Simulation summary

Crystal & Case & Theory & Remark & ⁷¹Ga QCC (C_Q) [MHz] \\
\hline
amorphous InGaZnO4 & Ga atom (bonded to 4 O; 2.37 Å from the defect) at interstitial H (charge -1; as a hydroxyl; nearest metals Ga at 2.4 Å, Ga at 2.5 Å, Ga at 2.7 Å, In at 2.8 Å and Ga at 2.9 Å) & LAK on r2SCAN geometries & such values missed their lab check; a learned potential made the glass; it may ionize in a larger cell; metals trap two of the electrons, and in HSE06 such forms are almost never as stable as charge +1 & 16.3 \\